Simulation summary

## Cl-covered Ge(001)-2×1, reaction GeH2(g) + Cl* → GeH2Cl* (insertion in a surface bond) at a surface Sn atom next to Ge, 2.56 nm² surface cell
r²SCAN+rVV10 results
formed Ge-Sn bond length in the final state (FS): 2.64 Å
formed Ge-Cl bond length in the final state (FS): 2.14 Å

## monoclinic ZrO₂(1̄11) hydroxylated to 4.5 bridged OH groups/nm², surface Zr atom (bonded to 6 O, and to O of the adsorbate; 1.6 Å below the adsorbate-free surface's top heavy atom) beside intact adsorbed CF3COOH, surface concentration Γ = 0.75 nm⁻²
r²SCAN ΔSCF on r²SCAN+rVV10 geometries results
remark: its lab check passed, but had no case like this; its calibration, in a metal, may not carry over; at best metastable, as a reacted form is lower; a bond of the surface opens; less sure for a transition metal in a compound
Zr 3d5/2 BE (vs. E_vac of the adsorbate-free surface, one-point calibration to experiment): 186.32 eV

## H interstitial near the interface between Al₂O₃ and In-terminated InAs(001), 7.1 Å into the InAs from interface 1, the upper cation-terminated (001) face of InAs against Al2O3, bonded to 1 As at charge +1, bonded to 1 In at charge -1, Fermi level at the VBM of InAs, against H2 molecules
r²SCAN results
remark: one site in one model; its depth differs with its charge; not checked against measurements
formation energy (q = -1): 2.01 eV

## substitutional C at the Si site near the interface between SiO₂ and the polar faces of 4H-SiC, interface 2 between 4H-SiC (C face, (0001̄)) and amorphous SiO₂, 5.2 Å into the SiO₂, 4 O nearest neighbours
HSE results
remark: one site in one model; one charge is only metastable; not converged with the cell's size; this method missed its lab check
position of the 0/-2 charge transition level relative to the valence-band maximum of 4H-SiC: 3.97 eV
energy of the 4H-SiC CBM above the 0/-2 transition level: -0.83 eV
thermodynamic charge-state transition energy (0/-2) measured from the valence band top of amorphous SiO₂: 6.12 eV
(0/-2) charge transition level below the CBM of amorphous SiO₂: 1.35 eV

## six-coordinated surface site of ScF₃(100), ligand transfer F* + AlCl(CH3)2 → Cl* + AlF(CH3)2, which hands Cl to a top Sc atom (originally bonded to 6 F), 1.62 nm² surface cell
r²SCAN+rVV10 results
remark: not checked against measurements
energy of adsorption before the reaction step (negative if bound): -2.36 eV
energy change of reaction, separated reactants to products after desorption: -0.17 eV
ΔE from separated reactants to adsorbed products, prior to desorption: -2.74 eV
desorption energy of the volatile product: 2.56 eV

## free-standing TiO₂(110) thin film (rutile, P42/mnm, 6 cation layers), bare 2×1 supercell of 38 Å² with 1 La substituting for Ti and 1 interstitial H, dopants at mid-film
one-shot HSE06 on r²SCAN+rVV10 orbitals and geometries results
remark: not checked against measurements; the k-mesh can miss a band edge
IP (surface with the higher vacuum level): 8.47 eV
E_vac − E_VBM at the surface with the lower E_vac: 6.68 eV

## BH₂OC(CH₃)(CHC(CH₃)(O))* → BHOC(CH₃)(CHC(CH₃)(O))* + H* on Ru(101̄5)
harmonic transition-state theory on r²SCAN+rVV10//rev-vdW-DF2 results
remark: the same calculation in rev-vdW-DF2 missed its lab check on barriers; a lower, chelated state may have been missed
log10 k_fwd (s⁻¹) at 200 °C: 12.9
log10 k_fwd (s⁻¹) at 300 °C: 13.0
log10 k_fwd (s⁻¹) at 400 °C: 13.1

## hydroxylated α-Al2O3(0001), with 15.3 bridging OH per nm², band of the O-H stretch of weakly hydrogen-bonded OH bonded to two Al (the highest in wavenumber of 3 such; 2 modes per cell) at the reacting site after the step Ru(dmbd)(CO)3 → Ru(dmbd)(CO)2* + CO (dmbd = 2,3-dimethylbutadiene), 1.4 nm² cell
GGA-PBEsol results
remark: such values missed their lab check in r2SCAN+rVV10; the product may have lower forms
intensity-weighted mean harmonic frequency: 3733 cm-1

## gaseous Fe(C10H14O2)(CO)3 (C10H14O2 has SMILES CC(=O)OC1=CCC(C)(C)C=C1), from the crystal with space group P21/c, 4 formula units per primitive cell
rev-vdW-DF2 results
total dipole moment: 2.76 D
Fe-C bond length (avg.): 1.948 Å

## B adsorbed on Ni/Si-terminated NiSi(010), cell convention b < a < c, B, 1.7 nm⁻², minimum-energy site
BEEF-vdW on rescaled rev-vdW-DF2 geometries results
remark: the same calculation in rev-vdW-DF2 missed its lab check on pure metals
boron adsorption energy ΔE_ads referenced to BH₃(g) − 3/2 H₂(g) (negative values are exothermic): -0.28 eV

## AlH2(Me-amd) adsorbed on Al-terminated θ-CuAl2(001), Me-amd: N,N'-dimethylacetamidinate
r²SCAN+rVV10//rev-vdW-DF2 results
remark: the same calculation in rev-vdW-DF2 missed its lab check on binding energies
harmonic Gibbs free energy of adsorption at 10 Pa and 400 °C: -0.24 eV

## amorphous In-Ga oxide (In:Ga = 2:1), In atom (bonded to 6 O; 3.38 Å from the defect) (the lower in coupling of 2 such) at an O vacancy (charge 0; the missing O was bonded to 2 In and 1 Ga; nearest metals In at 1.7 Å, Ga at 1.9 Å, In at 2.4 Å, In at 3.4 Å and In at 3.4 Å)
HSE06 on r²SCAN geometries results
remark: such values missed their lab check, which had only other elements; a learned potential made the glass; it may ionize in a larger cell
¹¹⁵In nuclear quadrupole coupling constant (C_Q): -60 MHz